RPBE//rev-vdW-DF2 gives CH3NC(CH3)NCH2* on Al-terminated Ni2Al3(10-11) (remark: the same calculation in rev-vdW-DF2 missed its lab check on binding energies) a harmonic Gibbs free energy of adsorption at 10 Pa and 200 °C of -1.39 eV, a harmonic Gibbs free energy of adsorption at 10 Pa and 300 °C of -1.08 eV and a harmonic Gibbs free energy of adsorption at 10 Pa and 400 °C of -0.77 eV.